First-principles data

Formula & Symmetry & Case & Theory & Remark & Result \\
\hline
MoO2Cl2 adsorbed on Mo/Si-terminated tetragonal MoSi2(110) & - & - & rev-vdW-DF2 & - & shortest bond from adsorbate Mo to surface Si 2.42 Å; shortest bond from adsorbate Mo to surface Mo 2.84 Å; shortest bond from adsorbate Cl to surface Mo 2.52 Å; shortest bond from adsorbate O to surface Si 1.74 Å; shortest bond from adsorbate O to surface Mo 2.02 Å; longest Mo-Cl bond length within the adsorbate 2.59 Å \\
AlZr & Cmcm & C at an interstitial site & RPBE & not checked against measurements & formation energy relative to that of C's most stable site (extreme Zr-rich limit, where a native defect costs no energy) 0.00 eV; formation energy relative to that of C's most stable site (extreme Al-rich limit, where a native defect costs no energy) 0.00 eV; formation energy relative to that of C's most stable site (chemical potentials midway between their two extremes) 0.00 eV \\
2-atom rhodium nucleus on the clean RuO$_2$(110) surface & - & most stable structure located, not reacted with the substrate & r2SCAN+rVV10 & this method missed its lab check; the slab's magnetism may be an artefact & binding energy per atom against isolated adatoms (positive if bound) 0.47 eV; energy to detach one atom as an isolated adatom 0.93 eV; energy per atom relative to the bulk metal 2.08 eV; binding energy per atom against free atoms (positive if bound) 3.71 eV \\
amorphous In-Ga oxide (In:Ga = 3:1) & - & O atom (bonded to 4 In; 2.49 Å from the defect) at interstitial H (charge -1; as H on metal; nearest metals In at 1.8 Å, In at 1.9 Å, Ga at 3.1 Å, In at 3.2 Å and In at 3.4 Å) & r2SCAN & not checked against measurements; a learned potential made the glass; usually not the lowest form at this charge; includes a lasting rearrangement of the glass; without the cell's charged background, about 0.2 eV higher per unit of positive charge; with the core hole its sign may differ & initial-state O 1s binding-energy shift (relative to its element's mean in the defect-free film) 0.28 eV; initial-state O 1s binding-energy shift (relative to the same atom without the defect) 0.09 eV \\
TaC & Fm-3m & dissolved Zn, rich limits set by the pure elements or spontaneous vacancies, ignoring other compounds & RPBE on r2SCAN geometries & not checked against measurements & equilibrium activation energy of diffusion as an interstitial, from its most stable site (Ta-rich) 7.68 eV; equilibrium activation energy of diffusion as an interstitial, from its most stable site (C-rich) 8.09 eV \\
F/Ge(100), coverage 9.4 F nm⁻², adsorbed on the clean p(2×2) buckled-dimer reconstruction & - & removal of one surface atom as GeF4(g), 1.28 nm² surface cell & HSE06//r2SCAN+rVV10 & not checked against measurements; a rebuilt layer, which a real surface needn't reach; an upper bound & removal energy (at the easiest site found, with any ligands taken from the surface) 1.71 eV \\
C_i at the (110) twin boundary in MnP-type NiSi & - & area per solute atom of 0.68 nm² & PBEsol & not checked against measurements & segregation energy from an interstitial site in bulk NiSi (negative if bound) (most stable site) -0.73 eV \\
slab model of the monoclinic HfO$_2$ (100) surface (P21/c, free-standing, 6 cation layers) & - & with 2 NH in place of 2 O per face in a 27 Å² surface unit cell & LDA on r2SCAN+rVV10 geometries & not checked against measurements & surface energy (mean of both faces, relative to the crystal and free NH3 and H2O at 0 K) 2.86 J/m2; energy relative to the bulk monoclinic (P21/c) phase and free NH3 and H2O at 0 K 810.1 meV per cation; energy change from the bare film (per O replaced by NH, taking up NH3 and giving off H2O, negative if favorable) 0.703 eV \\
gaseous Pd(allyl)F & - & name: (allyl)fluoropalladium & binary-encounter-Bethe (BEB) theory on Hartree-Fock orbitals with an ωB97M-V threshold & not checked against measurements; Hartree-Fock's electronic state may differ from DFT's & peak total electron-impact ionization cross section 12.7 Å²; electron energy at the peak of the ionization cross section 89 eV \\
Si vacancy near the SiO$_2$/4H-SiC interface, with SiO$_2$ on both polar faces & - & 3.2 Å into the 4H-SiC from interface 1, the Si face, (0001), of 4H-SiC against SiO2, at a site bonded to 4 C, Fermi level at the VBM of 4H-SiC, against Si & HSE06 & one site in one model; not checked against measurements & formation energy (charge -1) 9.35 eV; formation energy (charge -2) 11.46 eV; formation energy (charge -3) 14.21 eV; formation energy (charge -4) 17.46 eV \\
AlSb & - & P substitutional on Al, defect conc. 1E20/cm³, charge 0 & PBEsol (partly with r2SCAN force constants) + T-matrix and Boltzmann transport & the same calculation in r2SCAN missed its lab check; from a small supercell, whose images affect the defect strongly & mean phonon-defect scattering rate from the force-constant change alone (0.5 THz) 0.76 ns⁻¹; mean phonon-defect scattering rate from the force-constant change alone (1 THz) 39 ns⁻¹; mean phonon-defect scattering rate from the force-constant change alone (1.5 THz) 110 ns⁻¹; mean phonon-defect scattering rate from the force-constant change alone (2 THz) 49 ns⁻¹; mean phonon-defect scattering rate from the force-constant change alone (3 THz) 18 ns⁻¹ \\
reaction of the HF$_2$⁻ anion with Si(SiH$_3$)$_2$(OH)–GeH$_3$ (model compound for SiGe) that cleaves the Si–Ge linkage in water & - & 3 additional explicit water molecules, 1 M etchant, associative mechanism & LC-ωPBE-D3(BJ)/SMD//B3LYP-D4 & this method missed its lab check; no saddle was found, so a constrained structure stands in for it & Gibbs energy of the second transition state relative to the separated reactants (Si-Ge breaks, 25 °C) 86.5 kJ/mol \\
Si–O bond cleavage in Si(OH)$_2$F-OSiH$_3$ (a cluster model of SiO$_2$) by HF in aqueous solution & - & no further explicit waters, etchant at 1 mol/L, associative path & ωB97M-V/SMD//B3LYP-D4 & this method missed its lab check & electronic energy of the reactant complex relative to the separated reactants -25.0 kJ/mol; electronic energy of the first transition state relative to the separated reactants (Si-F forms and H transfer) 47.4 kJ/mol; electronic energy of the first intermediate relative to the separated reactants (adduct) -46.3 kJ/mol; electronic energy of the second transition state relative to the separated reactants (H transfer) 57.3 kJ/mol; electronic energy of the second intermediate relative to the separated reactants (adduct) -27.7 kJ/mol; electronic energy of the product complex relative to the separated reactants -40.3 kJ/mol \\
rutile SnO$_2$ & - & K substitutional on Sn & r2SCAN with HSE06 band edges + a polaron self-interaction correction & an unsure finite-size correction & zero phonon line (electron capture at charge -2) 0.61 eV; relaxation energy (electron capture at charge -2) 1.07 eV; mean phonon energy (electron capture at charge -2) 51 meV; lower bound on the Huang Rhys factor (electron capture at charge -2) 21.1; classical barrier to nonradiative capture (electron capture at charge -2) 0.05 eV \\
amorphous In-Ga-Zn oxide (In:Ga:Zn = 2:1:1) & - & O atom (bonded to 3 In and 1 Ga; to 4 In without the defect; 2.51 Å from the defect) at interstitial H (charge -1; as a hydroxyl; nearest metals In at 2.5 Å, In at 2.7 Å, Zn at 2.7 Å, In at 2.8 Å and Ga at 3.0 Å) & LAK on r2SCAN geometries & such values missed their lab check; a learned potential made the glass; metals trap two of the electrons, and in HSE06 such forms are almost never as stable as charge +1; includes a lasting rearrangement of the glass & quadrupole coupling C_Q of ¹⁷O 1.22 MHz \\
bixbyite In$_2$O$_3$ & Ia$\bar{3}$ & Li substitutional on In, 6-coordinate In site, mean In–O bond length 2.19 Å, spin-only moments 1 μB (charge -1) and 0 μB (charge -2) & HSE06 & one charge is never the lowest (negative U) & mass-weighted displacement ΔQ between the charge states (-1/-2) 3.08 amu^½ Å; largest displacement of an atom between the charge states (-1/-2) 0.18 Å \\
monoclinic ZrO$_2$ & P2$_1$/c & F substitutional on O complexed with a Si substitutional on Zr, charge -1, at a 4-fold site of O, C1 symmetry, atom: the defect's Si, with 3 O as neighbours & r2SCAN & - & on-site force constant (stiffest axis, with all other atoms held) 20.7 eV/Å²; on-site force constant (middle axis, with all other atoms held) 18.4 eV/Å²; on-site force constant (softest axis, with all other atoms held) 14.7 eV/Å² \\
vitreous Si$_4$O$_5$N$_2$ & - & one H2O molecule, single-cell bottleneck in a ring containing 8 silicon, 4 nitrogen and 4 oxygen atoms, center-to-nearest-atom distance 1.59 Å in the pristine glass, closest approach 1.38 Å between H and O & rev-vdW-DF2 on r2SCAN+rVV10 geometries & not checked against measurements; a learned potential made the glass; for the intact gas, which may also react with the glass & barrier to permeation (highest point of the easiest path through the glass, relative to the free gas) 1.13 eV; barrier to diffusion (highest point of the easiest path through the glass, relative to the lowest site) 1.88 eV \\
bare, distorted (100) surface of cubic TaN & - & C atom (in C2H3O; bonded to 3 H and C) of reacted acetic acid (split into C2H3O (on Ta) and OH (on Ta)), θ = 0.65 nm⁻² & r2SCAN ΔSCF on r2SCAN+rVV10 geometries & its lab check passed, but had no case like this; the thin slab distorts; the surface is metastable, as it has a lower form; the slab is probably too thin, so it may be 0.4 eV off; other products may be lower & core-level C 1s binding energy (from the Fermi level, calibrated to one measured line) 285.02 eV \\
hydrogen-covered silicon (110) & - & loss peak (mostly the Si-H stretch of SiH bonded to three Si) in the infrared difference spectrum (after less before, reacting groups only, field normal to the surface, 20 cm-1 line width) of the step H* + H* → H2(g) (at two bonded surface atoms (Si-H and Si-H)), cell area 1.3 nm² & r2SCAN+rVV10 & not checked against measurements; this method's intensities are noisy on Si and Ge, and weak ones by twofold or more; the product may have lower forms & infrared intensity lost (per cell, as that of one line of the same height) 21 km/mol \\
gas-phase addition of NH$_3$ to iridium mono(acetylacetonate) affording IrH(acac)(NH$_2$) & - & acac: acetylacetonate & ωB97X-D3(BJ) & - & N-H distance (broken bond, in the product) 2.38 Å; N-H Mayer bond order (broken bond, in the product) 0.02; Ir-N distance (new bond in the product) 1.88 Å; Ir-N Mayer bond order (new bond in the product) 1.26; Ir-H distance (new bond in the product) 1.55 Å; Ir-H Mayer bond order (new bond in the product) 0.98 \\
Al$_2$Pt & Fm$\bar{3}$m & cubic fluorite phase, [100] tensile loading, zero lateral and shear stresses & r2SCAN & past the first instability in r2SCAN & transverse strain (perpendicular to the load and to [010], at 40% tensile strain) -10.8 %; transverse strain (perpendicular to the load and to [010], at 42.5% tensile strain) -11.1 %; transverse strain (perpendicular to the load and to [010], at 45% tensile strain) -11.4 %; transverse strain (perpendicular to the load and to [010], at 47.5% tensile strain) -11.7 %; transverse strain (perpendicular to the load and to [010], at 50% tensile strain) -11.9 %; transverse strain (perpendicular to the load and to [010], at 52.5% tensile strain) -12.2 % \\
EtOH adsorbed on bare Cu(111) & - & coverage 1.14 per nm², intact & rev-vdW-DF2 & - & shortest bond from adsorbate O to surface Cu 2.21 Å \\
a-InGaZnO (In:Ga:Zn = 1:3:2) & - & Zn atom (bonded to 4 O; 3.94 Å from the defect) at interstitial H (charge -1; as a hydroxyl; nearest metals Zn at 2.6 Å, In at 2.6 Å, In at 2.7 Å, Ga at 3.0 Å and Ga at 3.1 Å) & HSE06 on r2SCAN geometries & such values missed their lab check; a learned potential made the glass; metals trap two of the electrons, and in HSE06 such forms are almost never as stable as charge +1 & quadrupole coupling C_Q of ⁶⁷Zn 24.6 MHz \\
gas-phase dissociative electron attachment e⁻ + SiMe2(OSiMe3)2 → (CH3)3SiOSi(CH3)OSi(CH3)3⁻ + CH3 & - & parent molecule: octamethyltrisiloxane & PBE0-D3(BJ)//ωB97X-D3(BJ) & not checked against measurements & thermochemical threshold energy at 0 K 2.83 eV \\
decomposition of SiBr$_2$* to SiBr* + Br* over silicon-terminated C54 TiSi$_2$(111) with additional preadsorbed silicon (17.6 atoms/nm²) & - & surface cell area 1.36 nm² & r2SCAN+rVV10//rev-vdW-DF2 & the same calculation in rev-vdW-DF2 missed its lab check on clean surfaces' barriers; the layer has a lower arrangement that the search missed; the barrier may be far too high, as the path may not begin at the reactant's lowest pose; the surface itself rearranges; the layer rearranges into a lower form than its reference; the search may have missed a lower arrangement of the layer & energy of the transition state relative to the gas-phase reactant -2.73 eV \\
γ-InSe & - & Ti at an interstitial site, Δμ$_i$ = 0 for all elements, relative to the elemental phases & rev-vdW-DF2 with HSE06 band edges & a lower state may be missing; not checked against measurements & formation energy with Fermi level in mid gap 0.59 eV; most stable charge with Fermi level in mid gap 2 e \\
Hf2InC MAX phase & P63/mmc & r2SCAN structure & HSE06 & - & ballistic conductance per area (across the (0001) plane) 0.145 ×10¹⁵ S/m²; ballistic conductance per area (across the (10-10) plane) 0.439 ×10¹⁵ S/m²; ballistic conductance per area (across the (11-20) plane) 0.417 ×10¹⁵ S/m²; ballistic conductance per area (across the (10-11) plane) 0.435 ×10¹⁵ S/m² \\
α-Al2O3 & R-3c & Cl on O's site next to a vacancy of O, charge 0, spin 1/2, about C1 symmetry, nucleus: Al with 2 O at 1.85 to 1.93 Å and 1 Cl at 2.27 Å, with the most spin & r2SCAN on HSE06 geometries & the isotropic part lacks core polarization & isotropic ²⁷Al hyperfine coupling a 53.0 MHz; axial ²⁷Al hyperfine coupling b (A∥ = a + 2b) 42.9 MHz \\
amorphous Ta$_2$O$_5$ surface with an OH density of 4.7 nm⁻² & - & reaction O-H* + Ru(PhEt)(Et-chd) → O-Ru(Et-chd)(PhEt·H)* (Ru(PhEt)(Et-chd) = (1-ethyl-1,4-cyclohexadiene)(ethylbenzene)ruthenium), 1.27 nm² supercell, gas pressure 10 Pa & transition-state theory on rev-vdW-DF2//r2SCAN+rVV10 & this method missed its lab check on sticking probabilities; a lower path may exist; one patch of a glass that a learned potential made; the slab has a lower form; with estimated vibrations & log10 of the rate constant of the reaction from the adsorbed state in s⁻¹ (250 °C) 2.5 \\
B(ads) on Mo(110) predosed with O to 8.0 atoms per nm² & - & surface cell area 1.12 nm² & RPBE//rev-vdW-DF2 & the same calculation in rev-vdW-DF2 missed its lab check on clean surfaces & formation energy (against BH3(g) and H2(g)) -0.32 eV; change in adsorption energy from the clean surface (positive if weaker) 0.45 eV \\
thermal ALD of NiAl on Al/Ni-terminated NiAl(110) from Ni(PF3)4, then AlH(CH3)2 & - & doses: 10 Pa for 2 s then 100 Pa for 10 s, with 5 s purges & a mean-field microkinetic model on RPBE//rev-vdW-DF2 (worse than guessing on published processes) & this model missed its lab check; saturation is unsure, as dense layers rebuild the surface; no growth of NiAl, with solid C favoured; that may be false, as this functional puts deposition too far uphill & net Al growth per cycle (100 °C) 0.00 atoms/nm²; net Ni growth per cycle (100 °C) 0.00 atoms/nm²; net Al growth per cycle (200 °C) 0.00 atoms/nm²; net Ni growth per cycle (200 °C) 0.00 atoms/nm² \\